Simulation summary

crystal & space group & case & theory & result \\
\hline
Zn5S3SeTe & #160 & ε_biax = +3% in the (10-10) plane, all other strains zero & r²SCAN & average nearest-neighbour interatomic distance 2.422 Å; shortest Se–X distance (X in the first shell) 2.470 Å; maximum first-shell Se–neighbour separation r_max 2.515 Å \\
BiErBa2O6 & #225 & cell parameters taken from Ba2ErSbO6 & PBEsol & average nearest-neighbour interatomic distance 2.251 Å; avg. NN distance at the Bi site (6 neighbors) 2.066 Å \\